With PET-OMat-S (machine-learned potential), we obtain for Mo2Ru3Al2Rh in Amm2, No. 38 (remark: without LO-TO splitting) a highest zone-center phonon of 377 cm-1.
Calculations on Mg2ZrO4 in Imma, No. 74 with r2SCAN (remark: without LO-TO splitting) yield a highest zone-center phonon of 673 cm-1.
Calculations on Pb3SnSeTe3 in P4/mmm (+3% biaxial strain in the (001) plane, other dimensions held) with r2SCAN (remark: without LO-TO splitting) yield a highest zone-center phonon of 122 cm-1.
Calculations on Ca2Mg2AsSe2Cl in Imm2, No. 44 with r²SCAN+D3(BJ) (remark: without LO-TO splitting) yield a highest zone-center phonon of 289 cm-1.
With PBEsol, we obtain for CaMgAgAuGa in C2221 (remark: without LO-TO splitting) a highest zone-center phonon of 264 cm-1.
Calculations on PtMo2S3Se3 in P3m1, No. 156 with GFN1-xTB (tight binding) (remark: doubtful: it relaxed to a cell whose proportions differ from the given one's by over 8%; without LO-TO splitting) yield a highest zone-center phonon of 296 cm-1.
Calculations on Nb6AlBi in Pm-3, No. 200 (on the lattice of Nb6InBi) with HSE06 (remark: without LO-TO splitting) yield a highest zone-center phonon of 251 cm-1.
With PBEsol, we obtain for LuOs2Al2B in P4/mmm, No. 123 (remark: without LO-TO splitting) a highest zone-center phonon of 672 cm-1.
With PET-OMat-S (machine-learned potential), we obtain for CoPt2NiAl4 in Cmmm, No. 65 (remark: without LO-TO splitting) a highest zone-center phonon of 375 cm-1.
Calculations on Ba2OsBiO6 in R-3, No. 148 (at 1.5 GPa) with SevenNet-l3i5+D3(BJ) (machine-learned potential) (remark: not the ground state; without LO-TO splitting) yield a highest zone-center phonon of 716 cm-1.
Calculations on AuAsO2 in P21/m (+0.8% biaxial strain in the (001) plane) with r2SCAN (remark: doubtful: this method may have relaxed the cell to another structure than the given one; without LO-TO splitting) yield a highest zone-center phonon of 732 cm-1.
Calculations on MgYCo4 in F-43m, No. 216 with HSE06 (remark: without LO-TO splitting) yield a highest zone-center phonon of 275 cm-1.